DFT results

[DFT (r2SCAN)] Mg5Pt3 [I4/mcm, no. 140], (101) face, 4.7 Å film: E_vac − EF = 3.72 eV
[DFT (PBEsol)] CaIrP [P213, no. 198] (remark: without LO-TO splitting): highest Γ-point phonon frequency = 449 1/cm
[hybrid DFT (HSE06)] Co2Ni6SiGe3 [Pm], neutral Co vacancy (next to 5 Ge and 8 Ni), 24-atom cell: density of states within about 0.4 eV of the Fermi energy = 0.318 states/eV per atom
[vdW-DF-cx] MgSc3O [Pm-3m, no. 221]: density of states within about 0.4 eV of the Fermi energy = 0.729 states/eV per atom
[DFT (r2SCAN)] LaYTl2S4 [P2/m, no. 10], As substituting for S (As_{S}) (next to 2 La, 3 Tl and 1 Y), 1 in 16: net spin magnetisation per cell = 1 μB, largest atomic spin magnetic moment = 0.369 μB
[hybrid DFT (HSE06)] Zr2NbMoS8 [Imm2, no. 44], neutral S monovacancy (V_{S}) (site 1 of 4), 24-atom cell, from the pure elements (remark: doubtful: it includes the strain energy of another functional's geometry): defect formation enthalpy ΔHf = 2.62 eV
[DFT (LDA)] B2 AlY, (110) face, 12.6 Å film: density of states within about 0.2 eV of the Fermi energy = 0.531 states/eV per atom
[hybrid DFT (HSE06)] SnMoSe4 [Cm, no. 8], 2D form, 2 layers: calculated electronic band gap = 0.00 eV